Calculated properties

When the point defect $\mathrm{Cd_{In}}$ (site 2 of 3) in In$_{3}$GaTe$_{4}$ (P3m1) (8.33% Cd-doped) is calculated with r2SCAN+D3(BJ), the cell length a is 4.269 Å, the unit-cell parameter c is 17.18 Å, the mean dopant–neighbour distance over the 4 closest atoms is 2.795 Å and the per-atom volume change ΔV/V$_{0}$ is -1.601 %.
When the point defect $\mathrm{Ca_{K}}$ (11-fold site) in K$_{3}$As (P6$_{3}$/mmc) (5.56% Ca-doped) is calculated with PBEsol, the cell length a is 5.725 Å, the unit-cell parameter c is 10.12 Å, the mean dopant–neighbour distance over the 11 closest atoms is 3.535 Å and the per-atom volume change ΔV/V$_{0}$ is -0.173 %.
We ran PBEsol on the point defect $\mathrm{Ag_{Pb}}$ (site 2 of 2) in Pb$_{3}$ZrTi$_{2}$O$_{9}$ (Pmm2) (1 of 6 replaced) and found that its cell length a is 3.983 Å, its unit-cell parameter b is 11.92 Å, its unit-cell parameter c is 4.149 Å and its per-atom volume change ΔV/V$_{0}$ is -1.191 %.
When P substituting for C in a sheet of C (1 in 32) is calculated with PBEsol, the cell length a is 2.474 Å, the vertical distance between the top and bottom atoms is 1.270 Å, the mean dopant–neighbour distance over the 3 closest atoms is 1.756 Å and the per-atom area change ΔA/A$_{0}$ is 1.042 %.
When Ti substituting for Ta in TaCr2 (Fd-3m) (25% Ti) is calculated with PBE, the cell length a is 6.909 Å, the mean dopant–neighbour distance over the 16 closest atoms is 2.889 Å and the per-atom volume change ΔV/V$_{0}$ is -0.868 %.
When C substituting for N (site 3 of 4) in GeSi2N4 (P21/m) (1 in 16) is calculated with PBEsol, the cell length a is 7.792 Å, the unit-cell parameter b is 2.995 Å, the unit-cell parameter c is 7.799 Å, the mean dopant–neighbour distance over the 3 closest atoms is 1.846 Å and the per-atom volume change ΔV/V$_{0}$ is 1.217 %.
When the point defect $\mathrm{P_{Ge}}$ in Si$_{4}$GeC$_{3}$ (P$\bar{4}$3m) (1 of 4 replaced) is calculated with PBE, the cell length a is 4.661 Å, the mean dopant–neighbour distance over the 4 closest atoms is 2.195 Å and the per-atom volume change ΔV/V$_{0}$ is -1.584 %.
When a (111)-oriented film of Au (~12 Å thick) is calculated with PBEsol, the cell length a is 2.902 Å, the nearest-neighbor distance averaged over all atoms is 2.889 Å and the vertical distance between the top and bottom atoms is 9.433 Å.